First-principles data

transition-state theory on r2SCAN+rVV10 run on amorphous SiO2 with 4.1 OH per nm², etch step (*O)2Si(OH)2 + HF(g) → (*O)SiF(OH)2 + *OH (HF breaking the Si-O back bond), at a site where one Si atom starts bonded to O at 1.60, O at 1.63, O at 1.64, O at 1.64 Å, 1.45 nm² cell (remark: this method missed its lab check on barriers; one patch of a glass that a learned potential made; one site of one small amorphous model; the surface is metastable, as it has a lower form) finished: common logarithm of the elementary-step rate constant in s⁻¹ at 25 °C, referenced to the adsorbed state = -6.1, common logarithm of the elementary-step rate constant in s⁻¹ at 250 °C, referenced to the adsorbed state = 1.9, common logarithm of the elementary-step rate constant in s⁻¹ at 600 °C, referenced to the adsorbed state = 6.1